CuGePS in #29 by DFT-r2SCAN -> enthalpy of formation -0.29 eV atom⁻¹
LaGeSe3 in P21/c by DFT-r2SCAN -> enthalpy of formation -1.33 eV atom⁻¹
Li6Mg in R-3 by r2SCAN+rVV10 -> enthalpy of formation -0.01 eV atom⁻¹
lanthanum gallium tantalum oxide (La6Ga11TaO28) in #5 by DFT-r2SCAN -> enthalpy of formation -2.75 eV atom⁻¹
NaSr8Mn15Sb16 in Cm by r2SCAN+rVV10 -> enthalpy of formation -0.66 eV atom⁻¹
intermetallic Sc4Mg3Cu in #229 by DFT-r2SCAN -> enthalpy of formation -0.03 eV atom⁻¹
praseodymium orthotantalate (PrTaO4) in #14 by DFT-r2SCAN -> enthalpy of formation -3.46 eV atom⁻¹
MgScAlO4 in P2/m by DFT-r2SCAN -> enthalpy of formation -3.39 eV atom⁻¹